DFT results

Calculations on the (010) surface of Cu2CdGeSe3S [Cm] (ending in half a plane of CuSe over CuSe, from the bulk band edges) with HSE06 yield an electron affinity of 4.95 eV. Calculations on a Ba₂MgGe₂O₇(100) slab [P4̄2₁m, tetragonal] (top layer O, then Ba, from the bulk band edges) with r2SCAN yield an electron affinity of 2.65 eV. With r2SCAN+rVV10, we obtain for a PbCl2-type barium bromide chloride(100) slab [Pnma, orthorhombic] (top layer Cl, then Br, from the bulk band edges) an electron affinity of 2.80 eV. Calculations on the (100) facet of magnesium tetraborate (MgB₄O₇) [Cmcm, orthorhombic] (top layer O, then B, from the bulk band edges) with HSE06 yield an electron affinity of 2.20 eV.